{"formula": "cubic Cd2Sn3O8", "sg": "P4332, no. 212", "xc": "r2SCAN", "calculated density [g cm⁻³]": 6.31, "E_hull (compound itself excluded from the hull) [meV/atom]": 53, "cohesive energy [eV per atom]": 4.31}
{"formula": "hexagonal CaIn2P2", "sg": "P63/mmc, no. 194", "xc": "DD-RSH-CAM with spin-orbit coupling", "calculated smallest vertical gap relative to the band gap Eg, both from DD-RSH-CAM [eV]": 0.08}
{"formula": "(010) orthorhombic GaTiTaO6 surface", "sg": "Pna21, no. 33", "xc": "r2SCAN", "ionization potential (IP) [eV]": 7.73}
{"formula": "Ca2Ge", "sg": "Pnma", "xc": "DD-RSH-CAM with spin-orbit coupling", "calculated smallest vertical gap relative to the band gap Eg, both from DD-RSH-CAM [eV]": 0.00}
{"formula": "Ca2ScTaO6", "sg": "P21/c", "case": "(001) surface", "xc": "r2SCAN", "E_surf [J m-2]": 1.36}
{"formula": "orthorhombic Tl2S5", "sg": "P212121, no. 19", "xc": "a fit to the RPA's screening (on r²SCAN's bands)", "inverse screening length [Å⁻¹]": 1.21}
{"formula": "(103) tetragonal VFe4Co surface", "sg": "P4/mmm, no. 123", "xc": "r2SCAN", "workfunction [eV]": 4.80}
{"formula": "monoclinic InIrO4", "sg": "P21/c, no. 14", "xc": "r²SCAN+DMFT at 600 K, paramagnetic, with an assumed rate for phonons", "remark": "with mostly assumed scattering", "DMFT resistivity at 600 K [uOhm cm]": 155}
{"formula": "rhombohedral Bi2MgTiO6", "sg": "R3, no. 146", "xc": "r²SCANh", "total (electronic + ionic) dielectric constant": 39.5}
{"formula": "Dy3Co2Ga9", "sg": "Immm", "xc": "r2SCAN", "remark": "4f moments left out", "largest atom-resolved magnetic moment [μB]": 1.17, "magnetization [T]": 0.00, "absolute value of the spin polarization at EF [%]": 0.00, "energy by which FM order is favored over the best competing order [meV per magnetic atom]": -38}
{"formula": "tetragonal Pd5InAl2", "sg": "I4/mmm, no. 139", "case": "wavelength: 633, thickness: 10", "xc": "PBEsol", "minimum ħω_p over polarizations [eV]": 5.56, "ratio of the second-largest to the largest principal plasma energy": 0.85, "reflectance R at λ = 633 nm [%]": 63, "Q_LSP (−ε′/ε″) at 633 nm": 0.62, "lightness in CIE L*a*b* colour space": 80, "color coordinate a*": 1}
{"formula": "monoclinic Cu2CoSiO5", "sg": "C2/m, no. 12", "xc": "Boltzmann equation in the hybrid HSE06", "remark": "without scattering by spins", "κL,max/κL,min at 300 K (HSE06, BTE)": 2.53, "min. principal κL (300 K, BTE, HSE06) [W/m-K]": 1.69, "average lattice thermal conductivity at 300 K from the Boltzmann transport equation (HSE06) [W/m-K]": 2.92}
{"formula": "monoclinic InAlTe3", "sg": "Cc, no. 9", "xc": "r2SCAN", "atomic volume [Å^3/atom]": 35.1}
{"formula": "orthorhombic Nb3WTe2S6", "sg": "Imm2, no. 44", "xc": "rev-vdW-DF2", "atomic volume [Å^3/atom]": 20.9}
{"formula": "perovskite CdHfO3", "case": "temperature: 300", "xc": "HSE06", "lattice thermal conductivity along the most conductive direction at 300 K from the Boltzmann transport equation with HSE06 [W/m-K]": 3.69, "mean phonon thermal conductivity κph at 300 K for isotopically pure material (Boltzmann transport, HSE06) [W/m-K]": 3.46, "fraction of the scattering of heat-carrying phonons arising from four-phonon (4ph) processes in an HSE06 Boltzmann transport calculation at 300 K [%]": 21.6, "phonon mean free path at which the normalized cumulative κL reaches 0.5 (BTE with HSE06, T = 300 K) [nm]": 7.6, "a-axis lattice thermal conductivity at 300 K (BTE, HSE06) [W/m-K]": 3.33, "lattice thermal conductivity along the b axis at 300 K from the Boltzmann transport equation with HSE06 [W/m-K]": 3.69}
{"formula": "trigonal CaMg2Bi2", "sg": "P-3m1, no. 164", "xc": "G0W0@r²SCAN, with spin-orbit coupling where it matters, at 300 K", "G0W0 hole density-of-states effective mass [mₑ]": 0.26}